| Crystal | Symmetry | Theory | Result |
|---|---|---|---|
| CaAg2Zn2 | I4/mmm | r2SCAN | states at the Fermi level 0.40 per eV per atom |
| CdNp2F11 | Ibam | r2SCAN+U | sizes of spin moments (with spin-orbit coupling, Np) 2.04 μB; net spin moment (with spin-orbit coupling) 4.70 μB per formula unit |
| PbLaInCl6 | P-31c | r2SCAN+rVV10 shifted to the HSE06 gap | onset of direct absorption at 1 per μm 4.38 eV; calculated onset above band gap 0.06 eV; onset of direct absorption at 10 per μm 4.61 eV; direct absorption at 589 nm 0.00 per μm; efficiency of an ideal solar cell 0.5 μm thick by direct absorption 0.0 % |
| Pd3Sn2P | Cmc21 | r2SCAN | electrons per atom (filled shells, P 3p) 3.5; band centre from the Fermi level (filled shells, P 3p) -4.54 eV |